First-principles data

With DFT-r2SCAN, we obtain for the (0 0 1) surface of TaPt2 intermetallic (Cmcm, no. 63) an E_surf of 1.96 J/m2.